Ag3Al (No. 194); GGA-PBEsol; formation energy from the elements: -0.10 eV atom⁻¹
ScInCO (No. 166); SevenNet-0 (machine-learned potential); elastic tensor component C44: 21.86 GPa; Voigt-Reuss-Hill Poisson ratio ν_VRH: 0.332; longitudinal wave velocity of the polycrystalline aggregate: 5.478 km/s; polycrystalline transverse sound velocity: 2.745 km/s; θ_D^el: 378.2 K
Ir2AuZn3 (No. 123); GGA-PBEsol; electron-phonon resistivity at 300 K: 7.5 μΩ·cm
Ti4Si3Pt (No. 65); HSE06 hybrid DFT; electronic density of states near the Fermi level (within about 0.2 eV): 0.406 states/eV per atom
Mg2HfZrN4 (P2/m); PET-OMat-S (machine-learned potential); volume per atom: 11.5 Å^3/atom
ZrTe2S6 (No. 12), under biaxial strain of -1% in the (001) plane; r²SCAN+D3(BJ); volume per atom: 24.0 Å^3/atom
VB2 (No. 166), with the lattice vectors of WB2; r2SCAN meta-GGA (remark: without LO-TO splitting); ω_max(Γ): 883 cm⁻¹
SnPbGe3Si3 (No. 6), (001)-plane biaxial strain: +1.6%, cell clamped out of plane; GGA-PBEsol; E(ε) − E(0): 5.536 meV per atom; avg. in-plane stress (+ = tension): 2.109 GPa
Cs2CaCl2I2 (No. 139), uniaxial [100] strain of +3%, laterally clamped; GGA-PBEsol; static dielectric constant κ: 7.3
VCr3Ru4 (No. 229); WC (remark: doubtful: it includes the strain energy of another functional's geometry); mixing energy relative to VRu and CrRu in the Pm-3m structure: -15.14 meV per atom
2H-WSe2, under biaxial strain of +1.5% in the (0001) plane; r²SCAN+D3(BJ); ε_⊥ (normal to the (0001) plane): -0.600 %
TaTi2Mo9 (No. 71); r2SCAN meta-GGA; average distance between Ti and its 8 nearest neighbours: 2.732 Å
HfTi2C2 (R-3m); r2SCAN meta-GGA; lattice constant a: 3.163 Å; c lattice constant: 22.76 Å; D_calc: 7.536 g/cm3; average nearest-neighbour interatomic distance: 2.150 Å
CdHg4S3Te2 (R3m); PET-MAD-S 1.6 (machine-learned potential); Hill-averaged shear modulus G_H: 13.96 GPa; isotropic Young's modulus in the Voigt–Reuss–Hill (VRH) scheme: 37.98 GPa; elastic tensor component C11: 66.30 GPa; elastic tensor component C12: 37.20 GPa; elastic tensor component C13: 30.53 GPa; elastic tensor component C33: 77.81 GPa
Be2CdZnTe4 (P3m1); r2SCAN meta-GGA; m_h* (harmonic average over directions): 0.376 m₀
GaAl3N3As (Pm), -0.8% uniaxial strain along [100]; DFT-LDA; volume per atom: 12.8 Å^3/atom
TiNbMoCu (No. 216); r2SCAN meta-GGA; electronic density of states near the Fermi level (within about 0.2 eV): 0.945 states/eV per atom; mean magnitude of the group velocity on the Fermi surface: 3.484 10⁵ m/s
BiRhI6 (C2); rVV10; Hill-averaged shear modulus G_H: 6.45 GPa; isotropic Young's modulus in the Voigt–Reuss–Hill (VRH) scheme: 16.95 GPa; Voigt-Reuss-Hill Poisson ratio ν_VRH: 0.313
BeZn3S4 (No. 160); HSE06+BSE; refractive index n at 589 nm with electron-hole interaction: 2.544
ordered In0.2Al0.8P0.8Sb0.2 (No. 160), under uniaxial strain of +3% in the [11-20] direction; r2SCAN meta-GGA; E(ε) − E(0): 6.955 meV per atom; uniaxial stress (tension positive): 3.164 GPa
YNiAs (No. 187); GGA-PBEsol; ρ_0λ within the basal plane: 17.44 10⁻¹⁶ Ω m²; ρ_0 × λ (∥ c): 13.41 10⁻¹⁶ Ω m²
L12 Pt3Ag (Pm-3m); r2SCAN meta-GGA; lattice constant a: 3.967 Å; D_calc: 18.43 g/cm3; average nearest-neighbour interatomic distance: 2.805 Å; vs observed: a = 3.9 Å (AuCu3 I type (L1_2))
ordered TiPtGe0.5Si0.5 (No. 115); PET-OMAD-S (machine-learned potential) (remark: without LO-TO splitting); ω_max(Γ): 342 cm⁻¹
La6BiAsO12 (No. 148); r²SCAN+D3(BJ)-ATM; relative permittivity ε_r (electronic contribution, averaged over directions): 4.670; directionally averaged long-wavelength refractive index: 2.161; optical anisotropy Δn (n_e − n_o): -0.077
La2Cd4Zn2GaSn (No. 21); HSE06 hybrid DFT; calculated electronic band gap: 0.00 eV
BaMgO2 (P4/nmm); GGA-PBEsol; electron effective mass m*: 0.51 m₀
CoInSi (No. 11); HSE06 hybrid DFT (remark: without LO-TO splitting); ω_max(Γ): 410 cm⁻¹
TaRhIrAl (Pmmm); MACE-MPA-0 (machine-learned potential); B_0: 265 GPa
CaMgSbH (No. 129); LDA+SOC; elastic tensor component C44: 33.85 GPa; Voigt-Reuss-Hill Poisson ratio ν_VRH: 0.223; longitudinal wave velocity of the polycrystalline aggregate: 4.679 km/s; polycrystalline transverse sound velocity: 2.794 km/s; θ_D^el: 342.4 K
La2PdIrMg4 (Amm2); GGA-PBEsol; volume per atom: 22.7 Å^3/atom
SrZn2F6 (No. 12), (001)-plane biaxial strain: +2.4%, cell clamped out of plane; SevenNet-l3i5+D3(BJ) (machine-learned potential); E(ε) − E(0): 7.280 meV per atom; avg. in-plane stress (+ = tension): 3.100 GPa
Mg3ZnSi2O8 (R-3m); HSE06 hybrid DFT; calculated electronic band gap: 5.74 eV